According to RPBE ΔSCF on r2SCAN+rVV10 geometries, a surface Ru atom (bonded to 9 Ru, and to C and O of the adsorbate; 1.2 Å below the adsorbate-free surface's top heavy atom; one of 3 alike) beside intact adsorbed Co(CO)3(NO) on (2×2)-O/Ru(0001) (0.25 ML, hcp hollow) (adsorbed at an areal density of 0.99/nm²) (remark: its lab check passed, but had no case like this) has an EB(Ru 3d5/2) (EF = 0, calibrated to one experimental line) of 279.81 eV and a Ru 3d5/2 binding energy shift relative to the substrate peak of -0.19 eV.